Calculated properties

We ran r2SCAN on missing O atom with F added, near the boundary of amorphous HfO$_2$ on amorphous InGa$_3$Zn$_2$O$_8$ (0.1 Å into the amorphous HfO2 from interface 2) (remark: one site in one model; the defect moves or rebonds away from this site; a lower structure may be missing; not checked against measurements) and found that its fluorine binding energy with respect to interstitial F 4.0 Å into amorphous HfO$_2$ (positive = bound), Fermi level at the valence-band maximum of amorphous InGa$_3$Zn$_2$O$_8$ is 0.13 eV.